Computed values

La2AsSe [Fmmm, no. 69]
functional: PBEsol
atomic volume: 27.9 A^3/atom